Formula; Symmetry; Functional; Bulk modulus [GPa]; Shear modulus [GPa]; Young's modulus [GPa]
SrAgBi; No. 129; r²SCAN+rVV10; 44; 22; 57
Rb2Li3InS4; No. 72; r2SCAN meta-GGA; 25; 15; 38
Ba3Ir4Sn4; No. 217; r²SCAN+rVV10; 98; 43; 112
InHfS2; R-3m; r2SCAN meta-GGA; 38; 16; 41